DFT results

## C$_6$H$_4$Br$_2$O$_2$S (Pc), ε$_{biax}$ = +2% in the (001) plane, all other strains zero
r²SCAN+D3(BJ) results
conduction-band effective mass: 1.00 m0

## Zr2Sn2S7Se (Cm)
r2SCAN results
conduction-band effective mass: 0.32 m0

## SnPt3S8 (C2/m)
r²SCAN+rVV10 results
conduction-band effective mass: 0.50 m0

## mercury selenide (P3$_2$21), uniaxial [1$\bar{1}$00] strain of +2.4%
LDA results
conduction-band effective mass: 0.81 m0
experimental value: unstrained HgSe (F-43m): electron mass = 0.03 m_e (density-of-states)

## mercuric iodide (Cmc2$_1$)
LDA results
conduction-band effective mass: 0.71 m0
experimental value: HgI2 (phase not stated): electron mass = 0.39 m_e (along c, polaron mass, at 5 K or lower, cyclotron resonance)

## silver tricyanomethanide (Ima2), biaxially strained by -0.8% in the (010) plane
r²SCAN+D3(BJ) results
remark: doubtful
conduction-band effective mass: 3.48 m0

## SrTlO$_6$Cl (P312)
MN15-L results
conduction-band effective mass: 0.39 m0

## Li$_4$HF$_3$ (Pm$\bar{3}$m), uniaxial [111] strain of -1.5%
LDA results
remark: doubtful
conduction-band effective mass: 1.33 m0

## Al$_2$STe$_2$ (Imm2)
HSEsol results
conduction-band effective mass: 0.36 m0

## gamma-SeO2 (Pmc21)
r²SCAN+D3(BJ) results
conduction-band effective mass: 0.88 m0

## COTe (R3m), uniaxial [11$\bar{2}$0] strain of +1%
TASK results
remark: doubtful
conduction-band effective mass: 1.74 m0

## Mg$_6$Te$_5$Se (C2/m)
LAK results
remark: doubtful
conduction-band effective mass: 0.23 m0